{"formula": "CuInP2S6-type monolayer of AgBiP2Se6 in its polar form", "case": "the polar form is taken with its dipole pointing up, in an applied vertical field D/ε0, positive upward, atoms held fixed, steps are vacuum above minus below, without the applied field's own drop", "xc": "HSE06 on r2SCAN+rVV10 geometries", "remark": "not checked against measurements", "electrostatic potential step at -2 V/nm [mV]": -1027.1, "electrostatic potential step at 0 V/nm [mV]": 83.6, "electrostatic potential step at 2 V/nm [mV]": 1194.1}